{"compound": "Sr4SiGeF16", "space_group": "C2/m, no. 12", "method": "DFT-HSE06", "Si–neighbour distance averaged over the 6 closest atoms [Å]": 1.704, "Ge–neighbour distance averaged over the 6 closest atoms [Å]": 1.805}
{"compound": "AgSnSiGeTe4", "space_group": "P2/m, no. 10", "method": "DFT-r2SCAN", "Si–neighbour distance averaged over the 6 closest atoms [Å]": 2.880}
{"compound": "Zn4Si3GeO12", "space_group": "P-1, no. 2", "method": "DFT-PBEsol", "Si–neighbour distance averaged over the 6 closest atoms [Å]": 1.813}